{"formula": "all-amorphous SiO2-on-InGaZnO4 stack", "case": "In atom (bonded to 6 O at 2.03 to 2.37 Å; 3.2 Å from the defect's centre; 1.8 Å into the amorphous InGaZnO4 from the interface) at a Ga vacancy with added H (charge -2; 3.0 Å into the amorphous InGaZnO4 from the interface) in a stack", "xc": "PBEsol ΔSCF on HSE06 geometries", "remark": "atoms' shifts narrowly missed their lab check; one small model of the interface; includes a wider rearrangement of the stack", "core-level In 3d binding-energy shift (relative to the mean line inside the amorphous InGaZnO4 without the defect) [eV]": -0.32, "initial-state part of the In 3d shift (relative to the mean line inside the amorphous InGaZnO4 without the defect) [eV]": -0.44, "final-state (screening) part of the In 3d shift (relative to the mean line inside the amorphous InGaZnO4 without the defect) [eV]": 0.12}
{"formula": "amorphous Si36O75H6 cell representing SiO2 with one OH per six silicon atoms", "case": "reaction Si-OH + H2S → Si-SH + H2O of one molecule with one Si-OH bond, scissile bond 1.61 Å, one site picked for a low-lying TS, Si reaction center bound to 4 O, departing O bound to 1 H and 1 Si at 119° from the scissile bond", "xc": "PBE0-D3(BJ) on r2SCAN+rVV10 geometries", "remark": "not checked against measurements; the glass is a bond-switching model", "energy of the molecule beside the bond before it reacts (relative to the free gas and the empty glass) [eV]": -0.49}
{"formula": "cadmium telluride", "case": "In–H defect pair (In_Cd–H_i), charge 0, C3v symmetry, local vibrational mode: the highest of 3, mainly a stretch of In-H", "xc": "DFT (r2SCAN)", "isotope shift of the harmonic wavenumber (D in place of the defect's H) [cm-1]": -465.4, "harmonic H/D wavenumber ratio (D in place of the defect's H)": 1.409}
{"formula": "Mo substituting for Cu at the (211) twin boundary in θ-CuAl2", "case": "one solute atom per 0.74 nm²", "xc": "RPBE", "remark": "not checked against measurements; may depend strongly on the coverage", "Rice-Wang change in the work of separation per solute atom (negative if embrittling) (solute at its most stable site on either fracture surface) [eV]": 0.07}
{"formula": "a-InZnO (In:Zn = 5:1)", "case": "In atom (bonded to 5 O; 3.26 Å from the defect) at interstitial H (charge -1; as H on metal; nearest metals In at 1.7 Å, In at 2.5 Å, In at 3.1 Å, In at 3.3 Å and In at 3.4 Å)", "xc": "DFT (r2SCAN)", "remark": "not checked against measurements; a learned potential made the glass; usually not the lowest form at this charge; includes a lasting rearrangement of the glass; without the cell's charged background, about 0.2 eV higher per unit of positive charge; with the core hole its sign may differ", "initial-state In 1s binding-energy shift (relative to its element's mean in the defect-free film) [eV]": 0.28, "initial-state In 1s binding-energy shift (relative to the same atom without the defect) [eV]": -0.13}
{"formula": "hexafluorobutadiene adsorbed on α-cristobalite SiO2(101) with 4.9 F per nm²", "case": "0.61 intact molecules per nm²", "xc": "r2SCAN+rVV10", "deformation energy of the surface [eV]": 0.01, "deformation energy of the adsorbate [eV]": 0.01, "interaction energy of the deformed adsorbate and surface [eV]": -0.50, "nonlocal dispersion term of the adsorption energy [eV]": -0.30}
{"formula": "F-43m phase of AlSb with C-for-Al substitution at 6.25% of the Al positions (doping level 1.1×10²¹ cm⁻³)", "case": "periodic impurity array (q = 0), undoped r2SCAN+rVV10 latt. params., w/o SOC", "xc": "DFT (r2SCAN)", "remark": "not checked against measurements", "energy of the conduction valley at L relative to the band edge (undoped host) [eV]": 0.229, "energy of the conduction valley at Γ relative to the band edge (undoped host) [eV]": 0.626, "change on doping in the energy of the conduction valley at Γ relative to the band edge [eV]": 0.218}
{"formula": "bare (111)-oriented nickel surface", "case": "ordered monolayer of the phosphonic acid C12H24F3O3P (R-PO(OH)2 → RPO3H* + ½ H2, R = 12,12,12-trifluorododecyl), 3.85 molecules/nm², 1 per cell", "xc": "rev-vdW-DF2", "remark": "not checked against measurements; uncertain by about 0.2 μB", "change in the ferromagnetic slab's spin moment on coating [μB per molecule]": 0.2}